First-principles data

Calculations on ZrAgAl [P-6m2] with SOGGA (remark: without LO-TO splitting) yield an ω$_{max}$(Γ) of 319 1/cm.
Calculations on H$_2$Hg$_2$O$_3$ [P$\bar{3}$m1, trigonal] (on the lattice of H2Cd2O3) with r2SCAN+D3(BJ) yield a minimum optical phonon frequency ω$_{min}$ at the Γ point (imaginary modes negative) of -254.8 1/cm.